Calculated properties

compound, symmetry, case, method, remark, result
hexagonal gallium nitride, -, "(F_i–P_N) defect complex, total magnetic moment 0 μB for q = +3 and 1 μB for q = +2, metastable configuration at q = +2", r2SCAN, it has rearranged away from the named sites; one charge is never the lowest (negative U), mass-weighted displacement ΔQ between the charge states (+3/+2) 4.15 amu^½ Å; largest displacement of an atom between the charge states (+3/+2) 0.30 Å
wurtzite zinc oxide, -, "point defect Re_Zn, ground-state configuration in each charge state", DD-r²SCAN, not checked against measurements, "lowest principal value of the elastic dipole (positive if it expands the crystal) (charge +3, Fermi level at the valence band top) 12.0 eV; middle principal value of the elastic dipole (positive if it expands the crystal) (charge +3, Fermi level at the valence band top) 19.7 eV; highest principal value of the elastic dipole (positive if it expands the crystal) (charge +3, Fermi level at the valence band top) 19.7 eV"
Zr at the coincidence-site interface formed by Cu(111) and 3C-SiC(-1-1-1) with C termination, -, "Cu-site substitutional solute 0.6 Å off the interface plane, 1 solute per 0.72 nm², 13:9 surface-cell ratio, 13.9° in-plane rotation, SiC under -1.4% and -1.4% strain", r2SCAN, "not checked against measurements; an idealized interface, with no sites tried inside the SiC", segregation energy from a substitutional site in bulk Cu (negative if bound) -1.65 eV
Al(CH3)3 on Cl-precovered Ru(0001) (5.9 Cl/nm²), -, lateral cell area: 1.02 nm², RPBE//rev-vdW-DF2, the same calculation in rev-vdW-DF2 missed its lab check on clean surfaces; an adsorbed state may be short-lived, change in adsorption energy from the clean surface (positive if weaker) 0.89 eV
(2×1) reconstruction of clean Si(001), -, "band of the Ge-H stretch of GeH2 bonded to Ge (mixed with the antisymmetric Ge-H stretch of GeH2 bonded to two Ge; the higher in wavenumber of 2 such; one mode per cell) at the reacting site after the step Ge2H6(g) → Ge2H5* + H* (at the two atoms of one dimer (bare Si and bare Ge)), A_cell = 2.4 nm²", r²SCAN+rVV10, the product may have lower forms, mean length of the stretching bonds 1.530 Å; Cartesian force constant between the bond's two atoms (along the bond) 16.0 eV/Å²; share of the named motion in the band 58 %
OH-terminated α-cristobalite SiO2(101) with 4.9 single Si-OH groups per nm², -, "band of the C-H stretch of CH3 bonded to N (mixed with the symmetric C-H stretch of CH3 bonded to N; the lower in wavenumber of 2 such; one mode per cell) at the reacting site after the step Zr-O-H* + Hf(NMe2)4 → Zr-O-Hf(NMe2)3* + HNMe2 (earlier: ZrCl4 binds at O-H and loses Cl as HCl, then H2O replaces the grafted group's Cl with OH, releasing HCl (three times)), A_cell = 1.6 nm²", r²SCAN+rVV10, such values missed their lab check in r2SCAN+rVV10; the product may have lower forms, harmonic wavenumber 2930 cm-1; anharmonic wavenumber (Morse estimate) 2800 cm-1; harmonic wavenumber with D in place of H 2113 cm-1
ZrAl3, I4/mmm, "cleavage on the (110) plane, D023 structure, a cut that shares one atomic plane's atoms between the two sides, with Al outermost on both sides", r2SCAN, "r2SCAN probably overstates the clean faces' magnetism; this cut was chosen for its relaxed work, and a flat one may break fewer bonds", traction (at a rigid opening of 1.05 Å) 20.7 GPa; traction (at a rigid opening of 1.4 Å) 14.0 GPa; traction (at a rigid opening of 1.9 Å) 7.45 GPa; traction (at a rigid opening of 2.6 Å) 3.70 GPa; traction (at a rigid opening of 3.6 Å) 1.27 GPa
CH3OH* → CH3* + OH* on the Rh(111) surface with 1.9 (Cp) nm⁻² preadsorbed, -, lateral cell area: 1.57 nm², harmonic transition-state theory on rev-vdW-DF2, "this method missed its lab check on clean surfaces' barriers; a lower path, on which other bonds change too, may exist", "log10 of the forward rate constant in s⁻¹ (200 °C) -8.4; log10 of the forward rate constant in s⁻¹ (300 °C) -4.8; log10 of the forward rate constant in s⁻¹ (400 °C) -2.3; log10 of the backward rate constant in s⁻¹ (300 °C, per site at unit coverages) -6.1; log10 of the reaction probability per collision from the gas (300 °C, if the layer doesn't block it) -15.6"
Sn_Ga with added H near the a-Al2O3/a-InGaZnO4 interface, -, "in the amorphous InGaZnO4, 2.5 Å away from interface 2", HISS, one site in one model; not checked against measurements, binding energy (positive if bound) relative to a free H atom (Fermi level at the VBM of amorphous InGaZnO4) 5.82 eV; binding energy (positive if bound) relative to a free H atom (Fermi level at mid-gap of amorphous InGaZnO4) 4.04 eV
"indium zinc oxide (amorphous, 1 In per 3 Zn)", -, "O atom (bonded to 3 Zn; to 4 Zn without the defect; 2.90 Å from the defect) at an O vacancy with one H 3.4 Å away (charge -1; as H on metal; the missing O was bonded to 4 Zn; the metals nearest to the vacant site are In at 1.8 Å, Zn at 1.9 Å, Zn at 1.9 Å, Zn at 2.7 Å and Zn at 3.1 Å)", LAK on r²SCAN geometries, "such values missed their lab check; a learned potential made the glass; it may ionize in a larger cell; metals trap two of the electrons, and in HSE06 such forms are almost never as stable as charge +1", quadrupole coupling C_Q of ¹⁷O 4.02 MHz
Ga2O3 in the amorphous phase, -, "O atom (bonded to 3 Ga; 2.33 Å from the defect) at an O vacancy (charge +2; the missing O was bonded to 3 Ga; nearest metals Ga at 1.9 Å, Ga at 2.4 Å, Ga at 2.7 Å, Ga at 3.0 Å and Ga at 3.2 Å)", r2SCAN, such values missed their lab check; a learned potential made the glass, quadrupole coupling C_Q of ¹⁷O 6.03 MHz; field-gradient asymmetry η 0.24
"phosphosilicate glass (P/Si molar ratio 0.125, simulated as Si32P4O74)", -, "reaction P=O + HCl → P(Cl)-OH of one molecule with one P=O bond, at one typical double bond, 1.45 Å long, between O bonded to 1 P in all and the attacked P, whose O ligands lie at 1.45, 1.57, 1.57 and 1.58 Å", r²SCAN+rVV10, this method missed its lab check on reaction energies; the glass is a bond-switching model, "free energy of reaction (each gas at 1 bar, 25 °C) 1.32 eV; free energy of reaction (each gas at 1 bar, 400 °C) 1.90 eV; free energy of reaction (each gas at 1 bar, 900 °C) 2.66 eV"